First-principles data

GaAlN2 (P3m1), +1.5% biaxial strain in the (0001) plane | PBE | directional harmonic mean hole mass ⟨1/mh*⟩⁻¹: 0.593 m_e
RuO₄ (ruthenium oxide) (C2/c, No. 15), P = 4 GPa | rev-vdW-DF2 (remark: doubtful) | directional harmonic mean hole mass ⟨1/mh*⟩⁻¹: 1.774 m_e
NaMnBi (P4/nmm), +1.5% biaxial strain in the (110) plane, other dimensions held | PBE | directional harmonic mean hole mass ⟨1/mh*⟩⁻¹: 0.242 m_e | maximum local spin moment: 3.745 μB | strain energy: 1.905 meV/atom | mean in-plane stress σ∥ (positive = tensile): 0.866 GPa; vs experiment: unstrained NaMnBi (PbFCl type, P4/nmm): ordered moment = 4.58 μB (for Mn, extrapolated to 0 K)
Ga4N3F3 (C2) | PBE | directional harmonic mean hole mass ⟨1/mh*⟩⁻¹: 1.218 m_e
In₃AlO₆ (indium aluminum oxide) (R3, No. 146), -1.6% uniaxial strain parallel to [0001] | PBE (remark: doubtful) | directional harmonic mean hole mass ⟨1/mh*⟩⁻¹: 2.501 m_e
Zn₂SnGeO₆ (R3, No. 146), -0.75% biaxial strain parallel to (101̄0) | PBE (remark: doubtful) | directional harmonic mean hole mass ⟨1/mh*⟩⁻¹: 2.969 m_e
LuPb₂TaO₆ (lutetium lead tantalum oxide) (R3, No. 146) | PBEsol | directional harmonic mean hole mass ⟨1/mh*⟩⁻¹: 0.992 m_e | G_Hill: 39.49 GPa | E_VRH: 105.7 GPa | elastic constant C11: 198.0 GPa | elastic constant C12: 114.9 GPa
Cd2Zn3S5 (R3m), +3.6% biaxial strain in the (0001) plane | PBEsol | directional harmonic mean hole mass ⟨1/mh*⟩⁻¹: 0.370 m_e | strain energy: 18.85 meV/atom | mean in-plane stress σ∥ (positive = tensile): 3.945 GPa